{"formula": "Ti-doped antipolar orthorhombic Pbca Hf₀.₅Zr₀.₅O₂ with 6.25% of the cation sites occupied by Ti", "case": "+3% biaxial strain relative to the polar phase's (111) plane, lowest-energy orientation for this phase, one Hf₁₅Zr₁₅Ti₂O₆₄ SQS cell", "xc": "r2SCAN meta-GGA", "remark": "not checked against measurements", "minimum pseudocubic lattice parameter [Å]": 5.081, "intermediate edge length of the pseudocubic cell [Å]": 5.127, "longest pseudocubic lattice constant [Å]": 5.308}
{"formula": "amorphous InGaZnO_x (In/Ga/Zn molar ratio 1/2/1)", "case": "Ga atom (bonded to 4 O; 3.42 Å from the defect) at an O vacancy holding two H (charge 0; as two H on metals; the missing O was bonded to 1 Ga and 3 Zn; nearest metals Zn at 1.7 Å, Zn at 1.9 Å, Zn at 1.9 Å, Ga at 2.4 Å and In at 3.5 Å)", "xc": "r2SCAN meta-GGA", "remark": "such values missed their lab check; a learned potential made the glass; includes a lasting rearrangement of the glass", "gallium-71 quadrupolar coupling C_Q [MHz]": 13.2, "quadrupolar asymmetry": 0.80}
{"formula": "antipolar orthorhombic (Pbca) ZrO2 with Sr on 3.12% of the cation sites and compensating vacancies on 1.56% of the O sites", "case": "clamped to the polar phase's (001) plane at -3% biaxial strain, in its own lowest orientation, one quasi-random Zr31SrO63 cell", "xc": "DFT-LDA", "remark": "not checked against measurements", "minimum pseudocubic lattice parameter [Å]": 4.871, "intermediate edge length of the pseudocubic cell [Å]": 5.066, "longest pseudocubic lattice constant [Å]": 5.271}
{"formula": "amorphous InGaZnO_x (In/Ga/Zn molar ratio 5/1/3)", "case": "In atom (with a share of the trapped electrons; neighbours O at 2.07, 2.18, 2.29 and 2.46 Å; nearest metal In at 2.87 Å; 3.53 Å from the defect) at interstitial H (charge -1; as a hydroxyl; nearest metals Zn at 2.6 Å, In at 2.8 Å, In at 2.9 Å, In at 3.1 Å and In at 3.1 Å)", "xc": "r2SCAN meta-GGA", "remark": "a learned potential made the glass; metals trap two of the electrons, and in HSE06 such forms are almost never as stable as charge +1; includes a lasting rearrangement of the glass", "sphere-projected s population difference for the same atom (defective minus defect-free)": 0.11}
{"formula": "low-density a-InGaZnO₄ model with ρ = 4.75 g·cm⁻³", "case": "Ga atom (bonded to 4 O; 2.91 Å from the defect) at an O vacancy holding one H (charge -1; as H on metal; the missing O was bonded to 1 In, 2 Ga and 1 Zn; nearest metals Ga at 1.9 Å, Ga at 2.2 Å, In at 2.3 Å, Ga at 2.9 Å and Zn at 3.0 Å)", "xc": "r2SCAN meta-GGA", "remark": "such values missed their lab check; a learned potential made the glass; metals trap two of the electrons, and in HSE06 such forms are almost never as stable as charge +1", "gallium-71 quadrupolar coupling C_Q [MHz]": -14.3, "quadrupolar asymmetry": 0.15}
{"formula": "neutral Mg atom interacting with a neutral Sr atom in vacuum", "case": "lowest state found, impact parameter b = 0, vs. E_cm", "xc": "scalar-relativistic LDA", "remark": "not checked against measurements", "r_min(E = 1 eV) [Å]": 2.703, "r_min(E = 3 eV) [Å]": 2.249, "r_min(E = 10 eV) [Å]": 1.697, "r_min(E = 30 eV) [Å]": 1.340, "r_min(E = 100 eV) [Å]": 0.988, "r_min(E = 300 eV) [Å]": 0.715}
{"formula": "Si", "case": "Ge(Si)–Siᵢ, charge +1, spin 1/2, about Cs symmetry, nucleus: Si with 5 Si at 2.35 to 2.47 Å, 2.41 Å from the atom with the most spin, mean of 2 alike", "xc": "DD-PBE0 on HSE06 geometries", "remark": "this charge is never the stable one", "Voronoi spin population of the atom [electrons]": 0.041}
{"formula": "splitting of a free [GaI₃]2 molecule into two separate GaI₃ monomers", "xc": "ωB97M-V//ωB97X-D3(BJ)", "remark": "not checked against measurements", "bond dissociation energy D_0 [eV]": 0.80}
{"formula": "Pt₅AlP", "sg": "P4/mmm", "case": "r2SCAN-relaxed structure", "xc": "HSE06 + Boltzmann transport with a constant relaxation time", "remark": "the same calculation in r2SCAN missed its lab check on Hall coefficients for a constant mean free path; a component's sign depends on the scattering that is assumed", "ordinary R_H at 295 K (H ∥ a, low-field limit, negative if electron-like) [×10⁻¹⁰ m³/C]": 11.0, "ordinary part of the weak-field Hall coefficient at 295 K for H//c (R_H < 0 if electron-like) [×10⁻¹⁰ m³/C]": 1.93, "direction-averaged initial slope dρ_H/dB of the ordinary Hall resistivity at 295 K (negative if electron-like) [×10⁻¹⁰ m³/C]": 8.00}
{"formula": "a-Si₂N₂O", "case": "one N2 molecule, most stable site in a single supercell, center 2.62 Å from the nearest unperturbed host atom, shortest guest–host distance d(N–O) = 2.55 Å", "xc": "r²SCAN+rVV10", "remark": "not checked against measurements; a learned potential made the glass; for the intact gas, which may also react with the glass", "gas insertion energy E_ins (w.r.t. the free gas, negative for binding) [eV]": 0.18, "ZPE term in the dissolution energy [eV]": 0.05}
{"formula": "6-coordinate surface site on α-AlF₃(011̄2)", "case": "ligand transfer F* + SiCl3(CH3) → Cl* + SiFCl2(CH3), which hands Cl to a top Al atom (originally bonded to 6 F), simulation cell with a 1.92 nm² cross-section parallel to the surface", "xc": "rev-vdW-DF2//r²SCAN+rVV10", "remark": "not checked against measurements", "E_ads before reaction (negative = bound) [eV]": -0.68, "energy change of reaction, separated reactants to products after desorption [eV]": -0.12, "energy of reaction from the isolated reactants to the adsorbed products, without desorption [eV]": -1.19, "product desorption energy [eV]": 1.06}
{"formula": "aqueous [Fe(C2H8N2)(OH)(H2O)3]²⁺", "case": "octahedral, sextet, ligand bound by 2 amine N; ligand, in any protonation state: ethylenediamine", "xc": "ωB97M-V/SMD//B3LYP-D4 with no outer waters", "orbital energy of the HOMO [eV]": -10.542, "E_LUMO (possibly a diffuse state) [eV]": -1.100, "Gibbs energy of solvation in a continuum solvent [kJ mol⁻¹]": -887.9, "dipole moment (origin at the center of mass) [D]": 7.24}
{"formula": "the reaction Hf(N(CH3)2)2(NH)* → Hf(N(CH3)2)(NH)* + N(CH3)2* on Hf/N-terminated HfN(100)", "xc": "harmonic transition-state theory on r²SCAN+rVV10//rev-vdW-DF2", "remark": "the same calculation in rev-vdW-DF2 missed its lab check on barriers; the program warned about an electronic state", "log10 of the forward rate constant in s⁻¹ at 200 °C": -2.8, "log10 of the forward rate constant in s⁻¹ at 300 °C": 0.0, "log10 of the forward rate constant in s⁻¹ at 400 °C": 2.0, "log10 of the reverse rate coefficient in s⁻¹ per surface site at 300 °C, for unit coverages of the reacting species": 2.5}
{"formula": "CoSi", "sg": "P2₁3", "case": "(301) facet, outer planes as cut: Co/Co/Co/Si at depths of 0.0/0.1/0.3/0.6 Å", "measured": "CoSi (P213): work function 4.87 eV (polycrystal)", "xc": "r²SCAN+rVV10//rev-vdW-DF2", "remark": "not checked against measurements", "work function φ [eV]": 4.47}
{"formula": "MnP-type NiSi", "sg": "Pnma", "case": "Au migration by the vacancy mechanism, path: the lowest for long-range travel along one line, on Ni's site, paired with a vacancy of Ni", "xc": "r2SCAN meta-GGA", "remark": "not checked against measurements", "migration barrier E_m [eV]": 2.59}
{"formula": "Σ59 (7-13)[11-2] symmetric tilt grain boundary in fluorite CoSi2", "xc": "RPBE", "remark": "not checked against measurements; may include another fault beside the boundary; a lower structure may exist", "excess energy of the grain boundary per unit area [J m⁻²]": 0.990}
{"formula": "Hf", "sg": "P6₃/mmc", "case": "N trapped at a vacancy, N adjacent to 5 Hf, relative to the vacancy-free host and N₂ gas", "xc": "PBEsol on rescaled r²SCAN geometries", "remark": "not checked against measurements; a site further from the vacancy may bind it more", "solution energy without ZPE correction [eV]": -1.24, "E_sol incl. r2SCAN ZPE [eV]": -1.23}
{"formula": "zinc-blende SiC", "case": "Mg(Si), energetically preferred configuration in each charge state", "xc": "HSE06 hybrid DFT", "remark": "not checked against measurements", "ΔE^f (q = 0, hydrostatic, ΔV/V_0 = -1.5%) [meV]": 165, "ΔE^f (q = 0, hydrostatic, ΔV/V_0 = +1.5%) [meV]": -164, "ΔE_f at -2% biaxial strain in the (001) plane, lowest-energy defect orientation, q = 0 [meV]": 200, "ΔE_f at +2% biaxial strain in the (001) plane, lowest-energy defect orientation, q = 0 [meV]": -375, "strain-induced shift in formation energy for the lowest-energy defect orientation, uniaxial stress along [110], -1% strain, q = 0 [meV]": 57, "strain-induced shift in formation energy for the lowest-energy defect orientation, uniaxial stress along [110], +1% strain, q = 0 [meV]": -123}
{"formula": "non-crystalline SiO₂ with 4.1 surface OH groups per square nanometer", "case": "HfCl4 adsorbed on a full inhibitor layer of butylphosphonic acid (bound by BuPO3H2 + OH* → PC4H10O3* + H2O; 3.4 per nm²), less one molecule per cell,, cell footprint 1.45 nm²", "xc": "transition-state theory on r²SCAN+rVV10", "remark": "not checked against measurements; one patch of a glass that a learned potential made; the slab has a lower form; with estimated vibrations", "k_B T² d ln k_des/dT for molecular desorption at 250 °C [eV]": 2.32, "log10(A_des / s⁻¹) for molecular desorption at 250 °C": 18.0, "decadic logarithm of the molecular desorption rate constant in s⁻¹ at 150 °C": -9.6, "decadic logarithm of the molecular desorption rate constant in s⁻¹ at 250 °C": -4.3, "decadic logarithm of the molecular desorption rate constant in s⁻¹ at 350 °C": -0.8}
{"formula": "Zr(NEtMe)4 adsorbed on fluorinated wurtzite ZnO(10-10), with 11.9 F per nm²", "case": "non-dissociative adsorption, θ = 0.50 nm⁻²", "xc": "r²SCAN+rVV10", "remark": "the surface is metastable, as it has a lower form; a bond of the surface opens", "deformation energy of the surface [eV]": 2.13, "adsorbate distortion energy [eV]": 1.37, "interaction term of the adsorption energy, with adsorbate and surface in their deformed geometries [eV]": -6.54, "nonlocal correlation contribution to the adsorption energy (dispersion) [eV]": -0.94}
{"formula": "Ta", "sg": "Im3̄m", "case": "Y on Ta's site at the coherent twin boundary on (112), after in-plane rigid-body translation from the ideal configuration", "xc": "r2SCAN meta-GGA", "net atomic charge of Y from Bader analysis, site nearest the fault plane [e]": 1.17, "distance between yttrium and its closest atom, for Y on the site nearest the fault plane [Å]": 2.908, "net atomic charge of Y from Bader analysis, far from the fault [e]": 1.17, "shortest interatomic distance to Y at a site far from the fault [Å]": 2.966, "ΔV_rel at a site remote from the fault plane [Å^3]": 8.4}
{"formula": "Si–Si bond oxidation by H₂O₂ in the presence of HCl in water (Si(SiH₃)F₂-SiH₃ cluster model of Si)", "case": "3 additional explicit water molecules, 1 M preassociated etchant, stepwise oxidation", "xc": "ωB97M-V/SMD//B3LYP-D4", "remark": "this method missed its lab check", "ΔE‡_elec(gas) contribution to ΔG‡ (25 °C) [kJ mol⁻¹]": 78.8, "continuum solvation component of the Gibbs free energy barrier at 25 °C [kJ mol⁻¹]": -52.3, "vibrational zero-point term in the activation Gibbs energy at T = 25 °C [kJ mol⁻¹]": -1.0, "ΔH‡_thermal (25 °C, excl. ZPE) [kJ mol⁻¹]": 0.1, "entropic contribution (−TΔS‡) to the Gibbs free energy of activation at 25 °C [kJ mol⁻¹]": 51.4}
{"formula": "Mo(110), with half a layer of O in threefold hollows (2×1)", "case": "Mo atom (in C6H6Mo; bonded to 6 C, and to O and 3 Mo of the surface) of reacted Mo(C6H6)2 (split into C6H6Mo (on Mo and O) and C6H6 (with no bond to the surface)), coverage 0.89 per nm²", "xc": "PBEsol ΔSCF on r²SCAN+rVV10 geometries", "remark": "its lab check passed, but had no case like this; other products may be lower; less sure for a transition metal in a compound", "molybdenum 3d5/2 electron binding energy below the Fermi level after calibration against a single experimental peak [eV]": 227.58, "XPS chemical shift of Mo 3d5/2 from the substrate component [eV]": -0.31}
{"formula": "amorphous Si₃N₄ surface with 4.3 NH₂ nm⁻² and 4.3 NH nm⁻²", "case": "reaction N-H* + MoF6 → N-MoF5* + HF at a full inhibitor layer of acetic acid (bound by AcOH + NH2* → C2H3O2* + NH3; 4.3 per nm²), less one molecule per cell,, cell footprint 1.16 nm²", "xc": "r²SCAN+rVV10", "remark": "not checked against measurements; its edge-sharing tetrahedra may be unusually reactive; one patch of a glass that a learned potential made; the slab has a lower form", "apparent barrier (transition state vs. separated reactants) [eV]": 0.32, "activation energy E_a referenced to the adsorbed state [eV]": 1.23, "ΔE‡ shift of the TS level by the inhibitor (inhibited − uninhibited, best site on each) [eV]": 0.96, "energy of the adsorbed products relative to the separated reactants [eV]": -0.96, "ΔE_r for non-interacting reactants going to non-interacting products [eV]": -0.39}